r2SCAN with HSE06 band edges gives H substituting for O in ordered Hf0.5Zr0.5O2 (space group P2_1) (site 2a at 0.43 0.14 0.37, in the growth that favours it most) (remark: further charges may be stable) a formation energy with Fermi level in mid gap of -0.64 eV. r2SCAN with HSE06 band edges predicts that a Ge-on-Li antisite in CaGeLi2O4 (space group I-42m) (in the growth that favours it most) has a formation energy with Fermi level in mid gap of 2.33 eV. r2SCAN with HSE06 band edges predicts that Ba substituting for K in K2O9Si3Zr (space group P6_3/m) (in the growth that favours it most) (remark: further charges may be stable) has a formation energy with Fermi level in mid gap of -0.97 eV. r2SCAN with HSE06 band edges gives a missing Na atom in ordered K1.25Na0.75MoO4 (space group P1) (site 1a at 0.34 0.67 0.68, in the growth that favours it most) a formation energy with Fermi level in mid gap of 0.62 eV.